{"compound": "orthorhombic BaAg₂SiSe₄", "space_group": "I222", "method": "r²SCAN+rVV10", "formation enthalpy [eV/atom]": -0.92}